Computed values

According to DFT-PBEsol, randomly placed Os atoms on Al sites in OsAl (space group Pm-3m) (6.1 per 100 lattice sites, or 12% of the Al sites, begun with parallel moments) (remark: relaxed without spin) has a closest Al···Al contact of 2.87 Å, a minimum Al–Os nearest-neighbor distance of 2.51 Å and a closest Os···Os contact of 2.47 Å.

At the HSE06 on r²SCAN geometries level, a Ga atom (bonded to 4 O at 1.80 to 1.89 Å) (the highest in coupling of 3 such) in amorphous In-Ga-Zn oxide (In:Ga:Zn = 2:1:2) (defect-free, quenched sample 6) (remark: such values missed their lab check; a learned potential made the glass) shows a ⁷¹Ga C_Q of 18.6 MHz.

At the PBEsol on r²SCAN+rVV10 geometries level, a free-standing (111) film of 6 cation layers cut from polar orthorhombic (Pca21) HfO2 (polar axis c, with 1 × (OH⁻ added on the positive face and H⁺ added on the negative face), doped with 2 N for O and 1 O vacancy per 45 Å² cell, dopants in the middle layers) (remark: not checked against measurements; the doped film is only metastable) shows a N solution energy E_sol (NH3 as source, H2O as by-product) of 2.936 eV per N.

According to DFT-PBEsol, the band of the antisymmetric C-H stretch of CH3 bonded to Si (6 modes per cell) at the reacting site before the step O-SiMe3* + SiH(NMe2)3 → O-SiH(NMe2)2* + SiMe3(NMe2) (earlier: SiMe3(NMe2) binds at O-H and loses NMe2 as HNMe2) on α-cristobalite SiO2(101) with 4.9 single silanols per nm² (1.6 nm² cell) (remark: such values missed their lab check in r2SCAN+rVV10) has an intensity-weighted centroid of the harmonic frequencies of 3036 1/cm.